DFT results

## lanthanum tantalum nitride (La<sub>3</sub>Ta<sub>2</sub>N<sub>6</sub>) [I4/mmm, No. 139], (103) surface plane, La termination above 2 N
DFT (r2SCAN) results
La surface-atom displacement along the outward normal, referenced to the slab center: -0.17 Å

## barium strontium calcium sulfide (BaSrCa<sub>2</sub>S<sub>4</sub>) [Imma, No. 74], (110) surface plane, BaSrCa<sub>2</sub>S<sub>4</sub> termination above BaSrCa<sub>2</sub>S<sub>4</sub>, from the bulk band edges
r²SCAN+rVV10 results
conduction band minimum below the vacuum level: 2.25 eV

## o'-P2O5 [Pnma], N on O's site, site 4c at 0.23 0.25 0.01
r²SCAN+rVV10 with HSE06 band edges results
remark: further charges may be stable
full width at half maximum of the emission band at room temperature for electron capture at charge 0: 0.84 eV

## scandium titanium nitride (ScTi<sub>2</sub>N<sub>3</sub>) [Immm, No. 71], Mn as a dilute alloying solute
DFT (r2SCAN) results
remark: it replaces Sc; with a chemical potential of -3.35 eV for the replaced atom
enthalpy of dissolution of the solute from its elemental form: 0.01 eV

## alpha-Al<sub>2</sub>O<sub>3</sub> [R-3c, No. 167], O self-interstitial neighboring La on the Al site
hybrid DFT (HSE06) results
binding energy ((La<sub>Al</sub>-O<sub>i</sub>)<sup>+2</sup> from La<sub>Al</sub><sup>+1</sup> + O<sub>i</sub><sup>+1</sup>, positive = bound): 0.57 eV
binding energy ((La<sub>Al</sub>-O<sub>i</sub>)<sup>+1</sup> from La<sub>Al</sub><sup>0</sup> + O<sub>i</sub><sup>+1</sup>, positive = bound): 0.95 eV
binding energy ((La<sub>Al</sub>-O<sub>i</sub>)<sup>0</sup> from La<sub>Al</sub><sup>0</sup> + O<sub>i</sub><sup>0</sup>, positive = bound): 0.73 eV
binding energy ((La<sub>Al</sub>-O<sub>i</sub>)<sup>-2</sup> from La<sub>Al</sub><sup>0</sup> + O<sub>i</sub><sup>-2</sup>, positive = bound): 0.69 eV

## LiTa3O8 [C2/c], Li on Ta's site, site 8f at 0.24 0.09 0.75, in the growth that favours it most
r²SCAN with HSE06 band edges results
defect formation energy with E<sub>F</sub> halfway between the VBM and CBM: 3.52 eV

## telluronevskite (Bi<sub>3</sub>TeSe<sub>2</sub>)
r²SCAN+rVV10 results
minimum Bi–Se interatomic distance: 2.88 Å
shortest Bi–Bi distance: 3.01 Å
minimum Bi–Te interatomic distance: 3.23 Å

## sodium lanthanum gallium sulfide (NaLaGa<sub>4</sub>S<sub>8</sub>) [Fddd, No. 70], Mg on the Ga site, 32h position, fractional coordinates 0.09, 0.3, 0.25
r²SCAN with HSE06 band edges results
number of unpaired electrons (q = +1): 0.00
number of unpaired electrons (q = 0): 1
number of unpaired electrons (q = -1): 0.00

## ZnCu<sub>2</sub>SiTeS<sub>3</sub> [Cm, No. 8], H interstitial, at the allowed chemical potentials that minimize its formation energy
r²SCAN with HSE06 band edges results
defect formation energy with E<sub>F</sub> halfway between the VBM and CBM: 1.42 eV

## CdGaSbSe [R3m], Mg on Ga's site, in the growth that favours it most
r²SCAN+rVV10 with HSE06 band edges results
charge-state 0 formation energy (E<sub>F</sub> at the VB maximum): 1.65 eV
charge-state -1 formation energy (E<sub>F</sub> at the VB maximum): 1.68 eV

## barium copper oxide (BaCu<sub>2</sub>O<sub>2</sub>) [I4<sub>1</sub>/amd, No. 141], neutral Ba-site vacancy, Ba-rich conditions
DFT (r2SCAN) results
formation energy before relaxation: 6.58 eV
ΔM<sub>tot</sub>: 2 μB

## La2Rh2In [P4/mbm], (110) surface, ending in Rh over La2Rh2
DFT (r2SCAN) results
work function Φ: 3.48 eV

## PtS [P42/m], Cl on S's site
DD-RSH-CAM results
(0/+1) charge transition level above the VBM: 1.14 eV
donor ionization energy (0/+1): 0.04 eV

## α-CoV2O6 [C2/m], (010) surface, ending in half a plane of CoV2O6 over CoV2O6, from the bulk band edges
hybrid DFT (HSE06) results
conduction band minimum below the vacuum level: 4.76 eV

## orthorhombic perovskite InPrO<sub>3</sub>, In-on-Pr antisite defect
r²SCAN with HSE06 band edges results
remark: further charges may be stable
E<sub>ZPL</sub> (hole capture, initial charge -2): 3.54 eV
reorganisation energy λ for hole capture by a centre of charge -2: 0.94 eV
avg. phonon energy (h⁺ capture at q = -2): 49 meV
HR factor S, lower limit (h⁺ capture, charge state -2): 19.0
classical hole capture barrier from the configuration coordinate diagram (initial charge -2): 1.80 eV
luminescence band maximum for radiative capture of a hole by the defect with charge -2: 2.60 eV

## bixbyite In<sub>2</sub>O<sub>3</sub> [Ia-3, No. 206], In-site vacancy neighboring Hf on the In site
DFT (r2SCAN) results
binding energy ((Hf<sub>In</sub>-V<sub>In</sub>)<sup>-2</sup> from Hf<sub>In</sub><sup>+1</sup> + V<sub>In</sub><sup>-3</sup>, positive = bound): 1.52 eV

## monoclinic ZrO2 [P21/c], Ga on Zr's site next to La on Zr's site
hybrid DFT (HSE06) results
remark: shallow levels aren't counted
lowest stable net charge: -2 e

## CsSbPo<sub>2</sub> [P2<sub>1</sub>/c, No. 14], Ba on the Cs site, at the allowed chemical potentials that minimize its formation energy
r²SCAN+rVV10 with HSE06 band edges results
charge-state +1 formation energy (E<sub>F</sub> at the VB maximum): -0.06 eV
charge-state 0 formation energy (E<sub>F</sub> at the VB maximum): 0.68 eV
charge-state -1 formation energy (E<sub>F</sub> at the VB maximum): 1.77 eV

## aluminum nitride (AlN), He interstitial migration, q=0
CCSD(T) embedded in RPA+ results
remark: this method missed its lab check
barrier height for migration in the [0 0 1] direction: 1.79 eV

## TiLaAsO<sub>2</sub>(112) surface [Cmcm, No. 63], O termination above La
DFT (r2SCAN) results
surface energy: 0.92 J m⁻²

## sodium praseodymium oxide (NaPrO<sub>2</sub>) [I4<sub>1</sub>/amd, No. 141], Pr-site vacancy
hybrid DFT (HSE06) results
remark: 4f levels left out
(-3/-1) charge transition level above the VBM: 1.67 eV
(-3/-1) charge transition level below the CBM: 3.07 eV

## Sc-Ti-Sn compound ScTi<sub>2</sub>Sn [Cmcm, No. 63], (001) surface plane, ScTi<sub>2</sub>Sn termination above ScTi<sub>2</sub>Sn
DFT (r2SCAN) results
surface energy: 1.82 J m⁻²

## beta-Si<sub>3</sub>N<sub>4</sub>, Zn on the Si site
r²SCAN with HSE06 band edges results
remark: further charges may be stable
acceptor ionization energy (-1/0): 1.03 eV
(-1/0) charge transition level below the CBM: 4.74 eV
(-2/-1) charge transition level above the VBM: 1.73 eV
(-2/-1) charge transition level below the CBM: 4.04 eV

## Ca<sub>8</sub>AsP<sub>3</sub>I<sub>4</sub> [R-3m, No. 166], H interstitial
r²SCAN+rVV10 with HSE06 band edges results
(-1/+1) charge transition level above the VBM: 1.41 eV
(-1/+1) charge transition level below the CBM: 0.85 eV

## chromium platinum nitride (Cr<sub>3</sub>PtN) [P-4m2, No. 115], (100) surface plane, Cr<sub>2</sub>N termination above CrPt and, on the other side, CrPt termination above Cr<sub>2</sub>N
DFT (r2SCAN) results
averaged surface energy E<sub>surf</sub>: 1.81 J m⁻²
mean tensile surface stress τ (in-plane average): 1.8 N/m

## beta-Zn2V2O7 [C2/m], O vacancy, site 2c at 0 0 0.5
r²SCAN with HSE06 band edges results
remark: further charges may be stable; The perfect crystal gains by a distortion that a defect or a carrier set off in another calculation, so it is probably unstable at 0 K, and these numbers are for the undistorted form
(+1/+2) charge transition level above the VBM: 3.36 eV
(+1/+2) charge transition level below the CBM: 0.22 eV

## strontium copper indium sulfide (SrCuInS<sub>3</sub>) [P2<sub>1</sub>/m, No. 11], vanadium on the Cu site
hybrid DFT (HSE06) results
(+1/+2) charge transition level above the VBM: 0.75 eV
(+1/+2) charge transition level below the CBM: 0.92 eV
(0/+1) charge transition level above the VBM: 1.32 eV
donor ionization energy (0/+1): 0.34 eV
acceptor ionization energy (-1/0): 1.44 eV
(-1/0) charge transition level below the CBM: 0.22 eV

## ZnCu<sub>2</sub>Sr<sub>2</sub>O<sub>2</sub>S<sub>2</sub>(001) surface [I4/mmm, No. 139], a half-occupied layer of S termination above 2 Cu, from the bulk band edges
hybrid DFT (HSE06) results
conduction band minimum below the vacuum level: 4.70 eV

## SbSiTe3 [R-3]
r²SCAN+rVV10 results
E<sub>exf</sub> per unit area: 16.9 meV/Å²
E<sub>exf</sub>: 76 meV atom⁻¹
IE (monolayer): 5.12 eV

## rhombohedral SmOF
r²SCAN with HSE06 band edges results
p-type limit of E<sub>F</sub> − E<sub>V</sub>: 1.55 eV
n-type pinning energy below the conduction band minimum: 0.78 eV

## CuAlSeS [I212121], neutral Se vacancy, Se-rich
DFT (r2SCAN) results
formation energy before relaxation: 4.50 eV
ΔM<sub>tot</sub>: 0.0 μB

## orthorhombic Sr<sub>2</sub>Si [Pnma, No. 62], Ba on the Sr site, Wyckoff position 4c at (0.02, 0.25, 0.17), growth conditions giving the defect its lowest formation energy
r²SCAN with HSE06 band edges results
defect formation energy with E<sub>F</sub> halfway between the VBM and CBM: 0.10 eV